Calculated properties

interstitial O near the a-Al2O3/a-InGa3Zn2O8 interface, 1.9 Å into the amorphous InGa3Zn2O8 from interface 1, bonded to 2 Ga + 1 Zn at charge +1, bonded to 1 Ga + 1 In + 1 Zn at charge -2 | HSE06 (remark: one site in one model; a metastable level; the glass itself may hold the carrier; the defect moves or rebonds away from this site; its depth differs with its charge; this method missed its lab check) | transition level above valence band of amorphous InGa3Zn2O8 (0/-1): 2.56 eV | transition level below conduction band of amorphous InGa3Zn2O8 (0/-1): 0.30 eV | transition level above valence band of amorphous Al2O3 (0/-1): 2.31 eV | transition level below conduction band of amorphous Al2O3 (0/-1): 3.13 eV
free-standing wurtzite (P6_3mc) GaN(0001) slab with 6 cation layers, 2×2 supercell, 1 Cl⁻ adsorbed on the positive surface and as many H⁺ on the negative surface per 35 Å² cell | r2SCAN+rVV10 (remark: not checked against measurements; without spin, though a triplet is lower in r2SCAN+rVV10; it may have no barrier to the lower form; only metastable) | mean bond length of N bound to 3 cations (at the polarization's negative face): 1.87 Å | mean Bader charge of N bound to 3 cations (at the polarization's negative face): -1.45 e | mean bond length of NH bound to 3 cations (at the polarization's negative face): 1.95 Å | mean Bader charge of NH bound to 3 cations (at the polarization's negative face): -1.06 e
the gas-phase ligand exchange RuF5 + BCl3 → RuClF4 + BCl2F | ωB97X-D3(BJ) | reaction entropy at 298 K and 1 bar: 6.4 J/(mol K) | zero-point contribution to the reaction enthalpy: 1.6 kJ/mol
atomic H adsorbed on Si-terminated Mo3Si(110) precovered with 8.9 Si per nm², in-plane cell area 1.35 nm² | rev-vdW-DF2 | shortest bond from adsorbate H to surface Si: 1.50 Å
a shorted capacitor of polar (Pca21) Hf0.5Zr0.5O2 (001) between Ti-ended TiN(111) electrodes, 8 cation planes thick, ordered alloy, rock-salt TiN strained to fit the film, abrupt single-domain model, polarization counted from cubic fluorite, with Y in place of all the outermost cations and 1/2 O removed for each outermost cation at its top interface | spin-polarized r2SCAN+rVV10 on geometries relaxed without spin (remark: not checked against measurements) | energy difference between the polarities (polarized up minus down): -0.61 J/m²
clean GaAs(110), reaction CBr4(g) → CBr3* + Br* (dissociative adsorption; CBr3 goes to the As atom and Br to the Ga atom) at two top atoms that face each other across a trough (bare Ga and bare As), 1.35 nm² cell | transition-state theory on r2SCAN+rVV10 (remark: this method missed its lab check on barriers; a spin crossing wasn't calculated) | log10 of the rate of crossing the barrier in s⁻¹ (from the gas at 1 Torr, per free site, 400 °C): 3.8 | log10 of the rate of crossing the barrier in s⁻¹ (from the gas at 1 Torr, per free site, 550 °C): 3.5 | log10 of the rate of crossing the barrier in s⁻¹ (from the gas at 1 Torr, per free site, 700 °C): 3.4 | log10 of the rate constant of crossing the barrier in s⁻¹ (from the adsorbed state, 400 °C): 11.0 | log10 of the rate constant of crossing the barrier in s⁻¹ (from the adsorbed state, 550 °C): 11.4 | log10 of the rate constant of crossing the barrier in s⁻¹ (from the adsorbed state, 700 °C): 11.7
the aqueous cleavage of the Zn-O bond of Zn(OH)(H2O)2-OZn(OH)(H2O)2 (a cluster model of an oxide of In, Ga, Zn or Sn, such as IGZO or ITO) by HBr, 3 further explicit waters, etchant at 1 mol/L, its parts already together, an alternative to the lowest path found, a path on which the metal first binds the new group | LC-ωPBE-D3(BJ)/SMD//B3LYP-D4 (remark: this method missed its lab check; rough, as a constrained structure stands in for a saddle; the metal has fewer neighbors than in many solids, so may react far more easily than its film; the metal may hold too few waters; ωB97M-V's barriers on metals are below measured ones; forms with a further bridge, which can be much lower, were left out) | Gibbs energy barrier at 25 °C (largest rise from the reactants or any minimum reached first): 50.1 kJ/mol
ligand redistribution TaH3(CH3O)2(g) + AlH3(g) → TaH4(CH3O)(g) + AlH2(CH3O)(g) | transition-state theory with Eckart tunneling on CCSD(T)//ωB97X-D3(BJ) (remark: not checked against measurements; in ωB97M-V at 300 °C it's limited by the products' separation, so only an upper bound; overstated, as the saddle lies below the reactants; the pair may be trapped as a complex; its basis overbinds saddles with such heavy atoms, so the barrier is probably too low) | log10 of the rate constant in cm³ molecule⁻¹ s⁻¹ (100 °C, high-pressure limit): -19.3 | log10 of the rate constant in cm³ molecule⁻¹ s⁻¹ (200 °C, high-pressure limit): -16.8 | log10 of the rate constant in cm³ molecule⁻¹ s⁻¹ (300 °C, high-pressure limit): -15.1 | log10 of the rate constant in cm³ molecule⁻¹ s⁻¹ (400 °C, high-pressure limit): -13.9